Calculated properties

Task: estimate the GGA-PBEsol result for orthorhombic iron lead tantalum oxide FePb₂TaO₆ (space group #53) (remark: not the ground state).
Answer: volumetric mass density 9.850 g/cm^3, ⟨dNN⟩ 2.099 Å, a 5.574 Å, cell length b 8.076 Å and c 5.596 Å

Task: estimate the GGA-PBEsol result for hexagonal palladium germanide Pd₃Ge₂ (space group #187).
Answer: volumetric mass density 9.559 g/cm^3, ⟨dNN⟩ 2.544 Å, a 4.127 Å, c 5.471 Å and mean bond length between the Pd site and its 11 nearest neighbours 2.723 Å

Q: What does PBE+D3(BJ) give for trigonal vanadium tin sulfide VSnS₄ (space group #156) (↑↓↑↓ spin stacking of (101̄0) planes)?
A: The volumetric mass density is 4.152 g/cm^3 and the ⟨dNN⟩ is 2.438 Å.

Task: estimate the GGA-PBE result for rhombohedral lanthanum silver oxide LaAgO₂ (space group #166).
Answer: volumetric mass density 5.875 g/cm^3, ⟨dNN⟩ 2.152 Å, a 3.837 Å, c 18.54 Å and mean bond length between the Ag site and its 2 nearest neighbours 2.054 Å

Q: What does GGA-PBEsol give for NaTiAs (space group P4/nmm)?
A: The volumetric mass density is 3.914 g/cm^3, the ⟨dNN⟩ is 2.743 Å, the a is 4.138 Å, the c is 7.224 Å and the mean bond length between the Ti site and its 4 nearest neighbours is 2.574 Å.

Task: estimate the GGA-PBEsol result for tetragonal Ru-Co-Ni compound RuCo₂Ni (space group #123) (remark: not the ground state).
Answer: volumetric mass density 10.40 g/cm^3, ⟨dNN⟩ 2.469 Å, a 2.528 Å, c 6.937 Å and mean bond length between the Ru site and its 12 nearest neighbours 2.532 Å

Task: estimate the LDA result for rhombohedral potassium rubidium lead oxide KRbPb₂O₃ (space group #166).
Answer: volumetric mass density 6.316 g/cm^3, ⟨dNN⟩ 2.380 Å, a 6.154 Å, c 14.11 Å and mean bond length between the Pb site and its 3 nearest neighbours 2.127 Å

Q: What does GGA-PBE give for Pb2RuNbO6 (space group P4/mmm)?
A: The volumetric mass density is 8.879 g/cm^3, the ⟨dNN⟩ is 2.146 Å, the a is 4.053 Å, the c is 8.020 Å and the mean bond length between the Ru site and its 6 nearest neighbours is 2.030 Å.